Calculations on PtAl2 (space group Fm-3m) (fluorite-type structure, in uniaxial strain normal to (110), lateral lattice held) with RPBE (remark: not checked against measurements; in r2SCAN an instability sets in before the peak) yield a σ_ideal (uniaxial strain, first true-stress peak) of 21.6 GPa and an engineering tensile strain at peak stress of 21 %.
Calculations on Pd on Al's site in Al2SbAs (space group P-4m2) (an ordered alloy, in the growth that favours it most, with chemical potentials relative to the elements of -1.36 eV for Pd and -0.48 eV for Al) with r²SCAN+rVV10 with HSE06 band edges (remark: the defect may not keep this charge in a larger cell; not checked against measurements) yield a formation energy (charge +2, Fermi level at VBM) of 2.82 eV.
Calculations on the etch step (*Ge)(*GeH)2Ge(CH3) + HF(g) → (*Ge)(*GeH)GeF(CH3) + *GeH2 (HF breaking the Ge-Ge chain bond) on H-terminated Ge(110) (one H per surface Ge atom) (1.36 nm² cell) with RPBE//r²SCAN+rVV10 (remark: not checked against measurements) yield an E_ads of the reactant (negative if bound) of -0.03 eV and an energy of reaction (infinitely separated reactants to product) of 1.26 eV.
With HISS, we obtain for oxygen interstitial near the heterointerface of an amorphous HfO2 film on amorphous InGaZn4O7 (0.3 Å into the amorphous HfO2 from interface 2, bonded to 1 O at charge +2, bonded to 1 Hf + 1 In + 1 Zn at charge -2) (remark: one site in one model; includes a wider rearrangement of the stack; the defect moves or rebonds away from this site; not converged with the cell's size; the same calculation in HSE06 missed its lab check) a defect level (0/-2) above EV of a-InGaZn4O7 of 2.52 eV.
With hybrid DFT (HSE06), we obtain for interstitial H near the interface of orthorhombic HfO2(100) on amorphous SiO2 (0.7 Å into the amorphous SiO2 from interface 1, bonded to 1 O at charge +1, bonded to 1 Si at charge -1) (remark: one site in one model) a net spin magnetic moment in charge state 0 of 1 μ_B, a shortest interatomic distance from the H atom to a bonded neighbour, Si, charge state 0 of 1.476 angstrom, a q_IAO(H), charge state 0 of -0.16 e and a largest local magnetic moment by Hirshfeld analysis, on O, charge state 0 of 0.79 μ_B.
With DD-PBE0 on HSE06 geometries, we obtain for Ni on Y's site in cubic Y2O3 (space group Ia-3) (charge -2, spin 1/2, on the Y site with 6 O at a mean 2.28 Å, about C1 symmetry, nucleus: O with 1 Ni at 2.06 Å and 3 Y at 2.22 to 2.29 Å, 2.06 Å from the atom with the most spin) a Fermi contact hyperfine coupling a_iso of ¹⁷O of -22.8 MHz, a ¹⁷O anisotropic hfi parameter (A∥ − a)/2 of -4.14 MHz, a CQ(¹⁷O) of -2.42 MHz and a N↑ − N↓ in the atom's Voronoi cell of 0.017 electrons.
With harmonic transition-state theory on optB88-vdW//rev-vdW-DF2, we obtain for the reaction Sc(cyclo[CCHCHCHCH])* → Sc* + cyclo[CCHCHCHCH]* on Sc/Si-terminated ScSi(010) (axes c < a < b) (remark: the same calculation in rev-vdW-DF2 missed its lab check on barriers; the saddle has no imaginary mode on a rigid slab; DFT didn't follow the whole path) a log10 k_fwd (s⁻¹) at 200 °C of -5.1, a log10 k_fwd (s⁻¹) at 300 °C of -2.0, a log10 k_fwd (s⁻¹) at 400 °C of 0.2 and a log10(k_rev/s⁻¹) at 300 °C, per site at unit coverages of 9.6.
Calculations on F-43m SiGe with [Zn_Ge] = 1.5×10²¹ cm⁻³ (6.25% of Ge sites) (ordered alloy, periodic array of neutral dopants, at the undoped r2SCAN lattice, no spin-orbit coupling) with LAK on r²SCAN geometries (remark: not checked against measurements) yield a depth of the Fermi level below the VBM (pristine host, same hole density, compensating jellium) of 0.655 eV.
Calculations on the As_O defect in O1 Zn1 (net spin 1 μB at charge +2 and 2 μB at charge +1, in a metastable form at charge +2) with DFT (r2SCAN) (remark: one charge is never the lowest (negative U); one charge would lose its carrier to a band; from an extrapolated curve; such barriers missed their lab check, and real ones can be far lower) yield a ΔEb for electron capture, q = +2 (classical, from potential energy curves along the configuration coordinate) of 0.98 eV, a Marcus activation energy for electron capture by the defect in charge state +2 of 0.81 eV and a ΔEb for h⁺ capture (Marcus), initial charge state +1 of 0.29 eV.
Calculations on gaseous WCl5(OtBu)⁺ (doublet, cation of: (tert-butoxo)pentachlorotungsten) with ωB97X-D3(BJ) (remark: the ion is at best metastable) yield a shortest center-to-ligand W-Cl distance of 2.209 angstrom, a maximum W–Cl distance (central atom to ligand) of 2.461 angstrom, an internuclear separation R(W–O) of 1.741 angstrom, a minimum bond angle θ(Cl–W–Cl) of 63 degrees, a maximum Cl-W-Cl angle of 168 degrees and a smallest Cl–W–O bond angle of 94 degrees.
With HSE06 on r²SCAN geometries, we obtain for an O atom (bonded to 3 Ga; 3.47 Å from the defect) at interstitial H (charge -1; as a hydroxyl; nearest metals Ga at 2.4 Å, Ga at 2.5 Å, Ga at 2.6 Å, Ga at 2.6 Å and Ga at 2.9 Å) in amorphous Ga-Zn-O with Ga:Zn = 5:1 (remark: such values missed their lab check; a learned potential made the glass; metals trap two of the electrons; includes a lasting rearrangement of the glass) a ¹⁷O QCC (C_Q) of 5.89 MHz.
Calculations on a Si vacancy with added 3 H near the interface of HfO2/SiO2 on Si(001) (3.0 Å into the Si from interface 1, the upper (001) face of Si against SiO2) with HISS (remark: one site in one model; a nearby site is lower; a lower state of another sort isn't counted; not checked against measurements) yield a total detachment energy of 3 H to free atoms at unchanged charge state +1 of 9.78 eV, a total detachment energy of 3 H to free atoms at unchanged charge state 0 of 9.91 eV, a total detachment energy of 3 H to free atoms at unchanged charge state -1 of 9.38 eV, a binding energy w.r.t. 3 gas-phase H atoms (positive when bound), Fermi level at the valence band edge of Si of 9.78 eV, a binding energy relative to 3 atomic H (positive if bound), Fermi level at the center of the Si bandgap of 9.91 eV and a binding energy vs. 3 free H atoms (bound if > 0), Fermi energy at the conduction-band minimum of Si of 9.38 eV.
With PBE0-D3(BJ)/SMD//B3LYP-D4, we obtain for aqueous-phase oxidation by H2O2 of the Si-H bond in silicon modeled as a Si(SiH3)3-H cluster (2 further explicit waters, etchant at 1 mol/L, multistep oxidation) (remark: this method missed its lab check; the change with temperature is unreliable) a log10 of the reaction rate per bond in 1/s from the Eyring equation at 80 °C with 1 M etchant of -7.7.
Calculations on an O atom (neighbours Ga at 1.86 Å (which has 4 O), In at 2.11 Å (5 O), In at 2.11 Å (6 O); 2.78 Å from the defect) at an O vacancy (charge +2; the missing O was bonded to 3 In and 1 Ga; nearest metals In at 2.4 Å, Ga at 2.5 Å, In at 2.5 Å, In at 2.6 Å and Ga at 3.3 Å) in amorphous In-Ga-O with In:Ga = 2:1 with LAK ΔSCF on r²SCAN geometries (remark: not checked against measurements; a learned potential made the glass; includes a lasting rearrangement of the glass; without the cell's charged background, about 0.2 eV higher per unit of positive charge) yield an O 1s XPS binding energy shift vs. the mean over O atoms in the defect-free film of 0.50 eV.
Calculations on an ordered monolayer of the phosphonic acid C11H25O3P (R-PO(OH)2 → RPO3H* + H*, R = undecyl, H* on a surface anion) on uncoated rutile-phase TiO2(110) (5.23 molecules per nm², 2 per cell) with r²SCAN+rVV10 on rev-vdW-DF2 geometries (remark: not checked against measurements; sensitive to the slab's thickness; not every molecule is bonded to the surface; protons moved, so the layer isn't quite the equation's product) yield an energy change per molecule on reaction of the gas with the uncoated surface (negative if energy is released) of -2.92 eV.
With PBEsol ΔSCF on r²SCAN geometries, we obtain for the C_O-K_i complex in α-quartz SiO2 (space group P3221) (charge -1, atom: K with 8 O at 2.49 to 3.01 Å and 1 Si at 3.00 Å, part of the defect) (remark: such values missed their lab check, which had only other elements) a K 2p XPS chemical shift vs. interstitial K (q = +1) of -1.29 eV.